crystal; symmetry; case; theory; remark; result
AlIn₂MgSb₃Te; P1, No. 1; -; r2SCAN+rVV10; -; formation energy per atom -0.3 eV per atom
BiPtSb; P2₁3, No. 198; -; r2SCAN+rVV10; -; formation energy per atom -0.4 eV per atom
AsBiGa₂O₆; R3, No. 146; -; DFT (r2SCAN); -; formation energy per atom -1.7 eV per atom
B₂CaMnO₆; R-3, No. 148; -; r2SCAN+rVV10; -; "rigidity modulus 72 GPa; modulus of elasticity 184 GPa"
CaPbTe₂(101); I4₁/amd, No. 141; -; r2SCAN+rVV10; -; specific surface energy 0.5 J m-2
Y4GaTe3; P4122; (110) surface; RPBE; -; adsorption energy of atomic nitrogen at the GGA-RPBE level -1.09 eV
As2O3; Pnn2; -; DFT (r2SCAN); -; magnetic moment per atom 0.0 μB/atom
I₂NiO₆; Pa-3, No. 205; -; r2SCAN+U; -; "site magnetic moment (max.) 1.73 μ_B; magnetisation μ0M 0.16 T; energy of the lowest non-ferromagnetic order relative to the ferromagnetic state 2 meV per magnetic atom"
FeGaIr₂; Fm-3m, No. 225; -; DFT (r2SCAN); -; "D_calc 15.47 g cm⁻³; E_hull (compound itself excluded from the hull) -23 meV per atom; atomisation energy per atom 5.79 eV per atom; D(EF) 0.52 per eV per atom"
BCPSi; P3m1, No. 156; -; DFT (r2SCAN); -; B0 191 GPa
Pb2InTe2Br; Immm; (001) surface; r2SCAN+rVV10; -; specific surface energy 0.3 J m-2
CoNi₁₆O₃₂Si₇; Cm, No. 8; -; r2SCAN+U; -; "D_calc 4.97 g cm⁻³; E_hull (compound itself excluded from the hull) 18 meV per atom"
B₂O₄Sr; P2₁/c, No. 14; -; G0W0@r2SCAN; -; calculated Eg^QP (G₀W₀) 9.63 eV
Ni2Al2O2(AsO3)(AsO4); P-1; -; r2SCAN+U; -; formation energy per atom -2.0 eV per atom
CdBe4Te5; Imm2; interstitial H; the study of a defect (r2SCAN+rVV10, against HSE06's band edges); -; defect formation enthalpy at mid-gap EF under the growth conditions most favourable to the defect 1.45 eV
KPb12MoS14; P1; (013) surface; r2SCAN+rVV10; -; specific surface energy 0.4 J m-2
HfNb2C2; Immm; (103) surface; DFT (r2SCAN); on (103), O nearest to Hf and Nb, H to Hf; "energy barrier for H₂O dissociation from the molecularly adsorbed state (r²SCAN) 0.26 eV; energy of the H₂O dissociation transition state with the r2SCAN functional -0.5 eV"
In₃₁IrSb₃₂(511); Cm, No. 8; -; DFT (r2SCAN); on the IrIn16Sb15 side of (511), with the saddle 0.14 eV below the gas; dissociative adsorption barrier of gas-phase CH₄ (r2SCAN) 0.00 eV
As₂Ca₁₅Mg₆S₁₂Sb₄(13-5); C2/m, No. 12; -; r2SCAN+rVV10; may be polar; specific surface energy 0.7 J m-2
ordered Ge₀.₂Si₀.₈C; I-4, No. 82; -; r2SCAN+rVV10; -; "D_calc 3.84 g cm⁻³; E_hull (compound itself excluded from the hull) 68 meV per atom; atomisation energy per atom 6.38 eV per atom"
Al₂S₆Ta; P-31m, No. 162; -; r2SCAN+D4; -; "rigidity modulus 15 GPa; modulus of elasticity 40 GPa"
CuIrLiZn₃(01-11); P3m1, No. 156; -; DFT (r2SCAN); -; specific surface energy 1.3 J m-2
Ga₆SeTe₅(10-13); P-62m, No. 189; -; r2SCAN+rVV10; -; specific surface energy 0.6 J m-2
ordered Li₃Sb₀.₅As₀.₅; I4₁/amd, No. 141; -; DFT (r2SCAN); -; mean atomic volume 16 Å3/atom
chalcopyrite BeSnAs2; I-42d; -; the study of doping limits (r2SCAN, against HSE06's band edges); -; "Fermi-level limit for hole doping, measured upward from the top of the valence band -0.37 eV; n-type doping limit below the CBM 0.08 eV"
3C-CSi(110); -; slab: large; RPBE; -; adsorption energy of atomic carbon at the GGA-RPBE level 2.61 eV
Be₈C₃MgN₂; P-3m1, No. 164; -; DFT (r2SCAN); -; magnetic moment per atom 0.0 μB/atom
Cs₃O₁₈Rb₂Ti₈; Pm, No. 6; -; DFT (r2SCAN); the magnetic order is undecided; "site magnetic moment (max.) 0.20 μ_B; magnetisation μ0M 0.03 T; unsigned degree of spin polarisation at EF 78 %; energy of the lowest non-ferromagnetic order relative to the ferromagnetic state 0.0 meV per magnetic atom"
Ge₈Si₇Sn₁₆Tc; P-4, No. 81; -; DFT (r2SCAN); -; "site magnetic moment (max.) 2.20 μ_B; magnetisation μ0M 0.04 T"
PdNb9S16; P-3m1; -; DFT (r2SCAN); -; "rigidity modulus 50 GPa; modulus of elasticity 125 GPa"
La5Se4S4; I-4; -; r2SCAN+rVV10; -; "D_calc 5.42 g cm⁻³; E_hull (compound itself excluded from the hull) 108 meV per atom; atomisation energy per atom 5.68 eV per atom; D(EF) 0.44 per eV per atom"
GaI₃In(001); P2₁/c, No. 14; -; r2SCAN+rVV10; -; specific surface energy 0.2 J m-2